Simulation summary

At the r2SCAN+rVV10 level, CO adsorbed on bare NiAl(110) (coverage 1.08 per nm², intact) (remark: this method missed its lab check) shows an energy of adsorption, negative when adsorption is favorable of -1.44 eV.

According to RPBE-D3//r2SCAN+rVV10, NO on amorphous SiO₂ with 4.1 Si-CH₃ groups/nm² (molecular adsorption, coverage 0.69 nm⁻²) (remark: not checked against measurements; one small patch, and a learned potential made the glass; at best metastable, as a reacted form is lower in r2SCAN+rVV10) has an energy of adsorption, negative when adsorption is favorable of -0.16 eV.

According to RPBE-D3//r2SCAN+rVV10, WCl₅ on Si(100)(2×1) with a single OH and a single H on each dimer, the OH groups aligned on one side of the row (molecular adsorption, coverage 0.85 nm⁻²) (remark: not checked against measurements) has an energy of adsorption, negative when adsorption is favorable of -1.24 eV.

At the rev-vdW-DF2//r2SCAN+rVV10 level, HfCp2Me2 adsorbed on β-Si3N4(0001) with 6.0 NH2 and 6.0 NH per nm² (molecular adsorption, coverage 0.67 nm⁻²) (remark: not checked against measurements) shows an energy of adsorption, negative when adsorption is favorable of -0.58 eV.

According to rev-vdW-DF2, Cu(hfac)2 adsorbed on Al-terminated θ-CuAl2(001) (hfac: hexafluoroacetylacetonate) (remark: this method missed its lab check) has an Ead (negative = bound) of -6.16 eV and a formation energy referenced to solid Cu and gas-phase H₂O, CH₄, HF and H₂ of 14.39 eV.

According to RPA+rSE@PBEsol//r2SCAN+rVV10, RuCp2 adsorbed on hydroxylated α-Al2O3(0001), with 15.3 bridging OH per nm² (coverage 0.73 per nm², intact) (remark: not checked against measurements) has an energy of adsorption, negative when adsorption is favorable of -0.75 eV.

At the RPBE//rev-vdW-DF2 level, N₂H₄ on the (0001) surface of ruthenium precovered with 9.8 NH species per nm² (slab area 1.02 × 10⁻¹⁴ cm² per cell) (remark: the same calculation in rev-vdW-DF2 missed its lab check on clean surfaces; the layer rearranges into a higher form than its reference, and a lower one may exist) shows an Ead (negative = bound) of 0.27 eV and a weakening of adsorption relative to the clean surface (positive if weaker) of 1.05 eV.

According to r2SCAN+rVV10//rev-vdW-DF2, Ir(acac)(CO)2 adsorbed on Ir(111) precovered with 5.6 NH per nm² (1.61 nm² cell, acac: acetylacetonate) (remark: the same calculation in rev-vdW-DF2 missed its lab check on clean surfaces; the layer rearranges into a higher form than its reference, and a lower one may exist; the layer has a lower arrangement that the search missed; the search may have missed a lower arrangement of the layer) has an Ead (negative = bound) of -2.51 eV and a weakening of adsorption relative to the clean surface (positive if weaker) of 1.05 eV.

At the HSE06-D3//r2SCAN+rVV10 level, MoF₆ on fluorinated rutile TiO₂(110) (5.2 terminal F and 5.2 bridging F per nm²) (molecular adsorption, coverage 0.87 nm⁻²) (remark: not checked against measurements; depends on the slab's thickness; the surface is metastable, as it has a lower form) shows an energy of adsorption, negative when adsorption is favorable of -0.40 eV.

According to r2SCAN+rVV10, HI on clean RuAl(110) (molecular adsorption, coverage 1.00 nm⁻²) (remark: this method missed its lab check; at best metastable, as a reacted form is lower in r2SCAN+rVV10) has an energy of adsorption, negative when adsorption is favorable of -0.92 eV.

At the RPBE-D3//r2SCAN+rVV10 level, trimethylaluminum (TMA) adsorbed on clean InAs(110) (molecular adsorption, coverage 0.64 nm⁻²) (remark: the same calculation in r2SCAN+rVV10 missed its lab check; counts from the monomer, though the vapour can be largely dimers) shows an energy of adsorption, negative when adsorption is favorable of -0.97 eV.

At the rev-vdW-DF2//r2SCAN+rVV10 level, AlHMe2 adsorbed on fluorinated monoclinic HfO2(-111), with 18.3 F per nm² (coverage 0.76 per nm², intact) (remark: not checked against measurements; counts from the monomer, though the vapour can be largely dimers; the surface is metastable, as it has a lower form; at best metastable, as a reacted form is lower in r2SCAN+rVV10; a bond of the surface opens) shows an energy of adsorption, negative when adsorption is favorable of -1.49 eV.

According to RPBE//rev-vdW-DF2, SiH₄(ads) on hex. MoSi₂(10-11) (Si-term.) (remark: the same calculation in rev-vdW-DF2 missed its lab check) has an Ead (negative = bound) of 0.11 eV.

According to RPBE//rev-vdW-DF2, CH₃CHO/Cu(111) (remark: the same calculation in rev-vdW-DF2 missed its lab check) has an Ead (negative = bound) of 0.14 eV and a ΔE_form with CH₄, H₂O and H₂ gases as the energy reference of 2.84 eV.

At the vdW-DF2 level, CoCp2 adsorbed on bare Rh(111) (molecular adsorption, coverage 1.01 nm⁻²) (remark: the same calculation in r2SCAN+rVV10 missed its lab check; the clean slab may have lower forms) shows an energy of adsorption, negative when adsorption is favorable of -1.14 eV.

According to r2SCAN+rVV10, SiMe3Cl adsorbed on TiN(111), with a full layer of O in the places of the next N (molecular adsorption, coverage 1.08 nm⁻²) (remark: not checked against measurements; an idealized termination) has an energy of adsorption, negative when adsorption is favorable of -0.40 eV.

According to rev-vdW-DF2//r2SCAN+rVV10, Si₂Cl₆ on the (0001) face of hydroxylated hexagonal La₂O₃ with 10.0 OH/nm² (molecular adsorption, coverage 0.83 nm⁻²) (remark: not checked against measurements; one of several forms of this termination; the surface is metastable, as it has a lower form; at best metastable, as a reacted form is lower in r2SCAN+rVV10; a bond of the surface opens) has an energy of adsorption, negative when adsorption is favorable of -2.40 eV.

At the rev-vdW-DF2 level, HfCp(NMe2)3 adsorbed on bare C54-TiSi2(001) (molecular adsorption, coverage 0.64 nm⁻²) (remark: not checked against measurements; partly dissociated, with a bond stretched by over 18%; the thin slab distorts; the surface is metastable, as it has a lower form) shows an energy of adsorption, negative when adsorption is favorable of -1.78 eV.

According to r2SCAN+rVV10//rev-vdW-DF2, NH3 adsorbed on Mo(110) precovered with 7.1 F per nm² (1.12 nm² cell) (remark: the same calculation in rev-vdW-DF2 missed its lab check on clean surfaces) has an Ead (negative = bound) of -1.22 eV and a weakening of adsorption relative to the clean surface (positive if weaker) of -0.01 eV.

According to rev-vdW-DF2//r2SCAN+rVV10, MeOH adsorbed on GaN(0001), with OH on three in four of the top Ga atoms and H2O on the rest (coverage 0.95 per nm², intact) (remark: not checked against measurements; the slab has an unscreened polarization field; the surface is metastable, as it has a lower form) has an energy of adsorption, negative when adsorption is favorable of -0.77 eV.

According to RPBE//rev-vdW-DF2, I(ads) as an atomic adsorbate on Si-terminated Mo₃Si(110) (remark: the same calculation in rev-vdW-DF2 missed its lab check) has an Ead (negative = bound) of -2.02 eV and a formation energy referenced to gas-phase HI and H₂ of -0.99 eV.

At the rev-vdW-DF2//r2SCAN+rVV10 level, HfF₄ adsorbed on OH-terminated 4H-SiC(0001), with one OH on each top Si atom (molecular adsorption, coverage 1.02 nm⁻²) (remark: not checked against measurements; an idealized termination) shows an energy of adsorption, negative when adsorption is favorable of -1.45 eV.

According to vdW-DF2, MoCl₅(ads) on bare β-phase Mo₂N(001) (molecular adsorption, coverage 0.69 nm⁻²) (remark: the same calculation in r2SCAN+rVV10 missed its lab check; the surface is metastable, as it has a lower form) has an energy of adsorption, negative when adsorption is favorable of -5.39 eV.

According to HSE06-D3//r2SCAN+rVV10, ZrCp(NMe2)3 adsorbed on bare amorphous InGaZnO4 (molecular adsorption, coverage 0.86 nm⁻²) (remark: not checked against measurements; one small patch, and a learned potential made the glass; at best metastable, as a reacted form is lower in r2SCAN+rVV10) has an energy of adsorption, negative when adsorption is favorable of -3.61 eV.